DFT results

Zr<sub>3</sub>IrRh<sub>2</sub>Zn<sub>3</sub> [#189] | PBEsol | c<sub>44</sub> 67.68 GPa | ν (Hill average) 0.380 | polycrystalline P-wave velocity 4.636 km/s | transverse sound velocity v<sub>t</sub> of the polycrystalline aggregate 2.040 km/s | θ<sub>D</sub>^el 270.2 K
Sc<sub>2</sub>Au<sub>2</sub>CuAg [#139] | r2SCAN | heat of formation -0.59 eV per atom
ZrV<sub>4</sub>W [#216], at 3 GPa | HSE06 | computed bandgap energy 0.00 eV
PtAg<sub>3</sub> [#221], +2% uniaxial strain along [001], other dimensions held | HSE06 | lowest optical phonon frequency at Γ (imaginary shown as negative) 104.3 cm^-1
Mo<sub>2</sub>CuAl [#139] | MS-B86bl | volume per atom 14.4 Å^3/atom
KClF [#139] | BLYP | computed min. direct gap 2.618 eV
PtAl<sub>7</sub> [#225] | PBEsol | computed bandgap energy 0.00 eV
AuGaTe2 [I-42d] | AM05 | volume per atom 29.7 Å^3/atom